First-principles data

| Formula | Space group | Theory | Remark | Pugh's ratio B/G | Compressional wave velocity [km/s] | Transverse elastic wave velocity vt [km/s] | Debye-averaged speed of sound [km/s] | Debye temp. [K] | Glass limit of κ_lat [W/(m·K)] |
|---|---|---|---|---|---|---|---|---|---|
| Ba2MgSn6 | P-3m1 | r2SCAN meta-GGA | metallic, and in good metals electrons carry most of the heat | 2.14 | 3.27 | 1.76 | 1.96 | 187 | 0.39 |